* monoclinic Li₂CaBr₄ (space group C2/m), (110) facet, 8.1 Å thin film: HISS theoretical band gap 6.1 eV
* CaAuAs, (112̄0)-oriented film, film thickness ~11 Å, plane indexed on the ordered lattice: PBEsol (remark: doubtful) work function 3.9 eV
* NbWIr3Co3 (space group Amm2), Zn substituting for Co (site 2 of 2), 1 in 12: r2SCAN density of states within about 0.4 eV of the Fermi level 0.512 states/eV per atom, spin polarisation near the Fermi level -9.57 %, net spin moment of the cell 10.26 μB, largest spin moment on one atom 1.371 μB
* rhombohedral silver gallium telluride (space group R3m), antimony incorporated on the tellurium sublattice (next to 1 Ag and 3 Ga), sublattice concentration 1/14: r2SCAN-L (remark: doubtful: it includes the strain energy of another functional's geometry) substitution energy 0.1 eV
* orthorhombic Ag₄Zn₂Al (space group Cmmm), neutral vacant zinc site, 28 atoms per supercell, pure elements as reference: MACE-MPA-0 (machine-learned potential) defect formation energy 0.6 eV
* monoclinic CoCu₇Al₂ (space group Pm): PBEsol volume 12 Å³/atom
* hexagonal Ti₂CuAl₃ (space group P6₃/mmc): SevenNet-0 (machine-learned potential) bulk modulus 122 GPa
* cubic YZr₃N₄ (space group Pm3̄m), scandium incorporated on the zirconium sublattice, sublattice concentration 1/12: PBEsol (remark: doubtful) substitution energy -0.3 eV
* Sc4SbTe3 (space group Cmmm), Bi substituting for Sb, 1 in 4: BEEF-vdW density of states within about 0.4 eV of the Fermi level 0.747 states/eV per atom
* monoclinic Ba₂PtPd (space group P2₁/m): PBEsol (remark: without LO-TO splitting) top optical phonon 121 cm-1
* Sr₂Ir, (110)-oriented film, approximately 8 Å thick, with Rh on the outermost Ir sites: HSE06 work function 2.8 eV
* tetragonal Ni₆In₂C (space group P4/mmm), neutral vacant nickel site (13-fold site), 36 atoms per supercell, pure elements as reference: MACE-MPA-0 (machine-learned potential) defect formation energy 1.0 eV